According to r²SCAN, Pmmn Cu3Al(100) under a thin melt-quenched Al2O3 layer (layer of 49 atoms per nm², mean of 2 samples, 92 Å² surface cell, with the a axis shorter than b) (remark: a learned potential made the layer) has a ⟨d(Al–Al)⟩ for adsorbate–substrate bonds of 2.75 Å, an avg. Al-O bond length, deposit–substrate of 1.83 Å and an avg. Cu-Al bond length, deposit–substrate of 2.66 Å. At the r²SCAN level, D022 Al3Ti(112) under a thin melt-quenched Al2O3 layer (layer of 50 atoms per nm², mean of 2 samples, 110 Å² surface cell) (remark: a learned potential made the layer) shows a ⟨d(Al–Al)⟩ for adsorbate–substrate bonds of 2.76 Å, an avg. Al-O bond length, deposit–substrate of 1.88 Å, an avg. Ti-Al bond length, deposit–substrate of 2.95 Å and an avg. Ti-O bond length, deposit–substrate of 2.06 Å.